{"compound": "CuNbO₃F", "space_group": "P-1", "method": "r2SCAN+U", "largest atomic moment [μB]": 0.75, "magnetisation [T]": 0.00, "lead of parallel spins over the best other order [meV per magnetic atom]": -5}
{"compound": "Nb₇B₄C₄", "space_group": "Immm", "system": "(001) surface", "method": "r²SCAN", "work function [eV]": 3.16}
{"compound": "CsNaGa₂H₈ (cesium sodium gallium hydride)", "space_group": "R-3", "method": "strained cells' levels (r2SCAN, without spin-orbit coupling)", "electrons' deformation potential [eV]": 1.1}
{"compound": "Ti₃Fe₅P₄ (titanium iron phosphide)", "space_group": "Pm", "method": "r²SCAN", "calculated band gap [eV]": 0.00}
{"compound": "defect chalcopyrite ZnGa2Te4", "space_group": "I-4", "method": "TASK", "calculated excess of the least direct gap over the band gap in TASK [eV]": 0.11}
{"compound": "Mg2ZnN2", "space_group": "I4/mmm", "method": "r²SCAN", "energy of formation [eV per atom]": -0.61}
{"compound": "CaIn₂P₂ (calcium indium phosphide)", "space_group": "P6₃/mmc", "method": "strained cells' stresses (r2SCAN+rVV10)", "longitudinal modulus, as AMSET was given it [GPa]": 116}
{"compound": "VMoAs₂ (vanadium molybdenum arsenide)", "space_group": "Pmc2₁", "method": "r²SCAN", "largest atomic moment [μB]": 1.31, "magnetisation [T]": 0.00, "size of the spin polarisation at Fermi level [%]": 0.00, "lead of parallel spins over the best other order [meV per magnetic atom]": -32}
{"compound": "ordered Cd₀.₅Zn₀.₅Sb", "space_group": "P2₁2₁2₁", "system": "(001) surface", "method": "r2SCAN+rVV10", "surface energy [J/m²]": 0.48}
{"compound": "RaMn₂O(PO₄)₂", "space_group": "C2", "method": "r2SCAN+U", "calculated least direct gap [eV]": 1.79, "calculated band gap with spin-orbit coupling [eV]": 1.77}
{"compound": "Ni2GeO4", "space_group": "Pnma", "method": "r2SCAN+U", "density [g/cm³]": 5.65, "energy above competing phases [meV/atom]": 48}
{"compound": "MnGaAl₂ intermetallic", "space_group": "I4/mmm", "method": "r²SCAN", "largest atomic moment [μB]": 3.19, "magnetisation [T]": 0.00, "size of the spin polarisation at Fermi level [%]": 0.00, "lead of parallel spins over the best other order [meV per magnetic atom]": -95}
{"compound": "PrCu₂Sn₂ intermetallic", "space_group": "I4/mmm", "system": "(105) surface", "method": "r2SCAN+rVV10", "surface energy [J/m²]": 1.04}
{"compound": "Pd8In2As", "space_group": "P4/mmm", "method": "r²SCAN", "volume [Å³ per atom]": 16.1}
{"compound": "NdRh₃H₆ (neodymium rhodium hydride)", "space_group": "Cm", "method": "r²SCAN", "volume [Å³ per atom]": 8.8}
{"compound": "MgAlO(BO3)", "space_group": "Pnma", "method": "Boltzmann equation in the hybrid HSE06", "share of the lattice thermal conductivity that is tunnelling between modes at 300 K by the Boltzmann equation in HSE06 [%]": 6.40, "ratio of the best direction's lattice thermal conductivity to the worst's at 300 K by the Boltzmann equation in HSE06": 1.75, "lattice thermal conductivity in its worst direction at 300 K by the Boltzmann equation in HSE06 [W/(m K)]": 8.27, "mean width of the phonons, as a share of their frequency, at 300 K by the Boltzmann equation in HSE06 [%]": 1.55, "mean lattice thermal conductivity at 300 K by the Boltzmann equation in HSE06 [W/(m K)]": 10.71, "mean lattice thermal conductivity in HSE06 at 300 K in grains of 20 nm [W/(m K)]": 5.31}